| compound | space group | case | functional | remark | surface energy [J/m²] |
|---|---|---|---|---|---|
| ZrSiSe(100) surface | P4/nmm | film 3.6 angstroms in thickness | PBEsol | - | 1.2 |
| Ta2GeTe(010) surface | Imm2 | film 3.6 angstroms in thickness | PBEsol | - | 1.7 |
| NbWSi4 | Cmmm | (100) surface, 9.1 Å film | r2SCAN | - | 2.2 |
| ordered ZnS0.6Se0.4(11-20) surface | R3m | film 5.7 angstroms in thickness | PET-MAD-S 1.6 (machine-learned potential) | - | 0.5 |
| ordered Cd0.2Zn0.8Se(11-20) surface | R3m | film 8.1 angstroms in thickness | SCAN | doubtful: it includes the strain energy of another functional's geometry | 0.4 |
| ordered Ta0.25Nb0.75N(100) surface | Imm2 | film 4.4 angstroms in thickness | PBEsol | - | 2.8 |
| B20 NiSi(001) surface | - | film 8.9 angstroms in thickness | LDA | doubtful: it includes the strain energy of another functional's geometry | 1.4 |
| PtNiSi2 (platinum nickel silicide) | Pmn2_1 | (100) surface, film 6.9 angstroms in thickness | PBEsol | doubtful: it includes the strain energy of another functional's geometry | 2.1 |